PBEsol predicts that T-yttrium orthotantalate [I41/a] has an ε(0) of 24.4.

PBE gives TiHfPb2O6 [P4mm] an elastic stiffness coefficient c13 of 75.80 GPa, an elastic stiffness coefficient c44 of 31.31 GPa, a polycrystalline transverse sound velocity of 2.236 km s⁻¹ and an elastic Debye temperature θ_D of 309.6 K.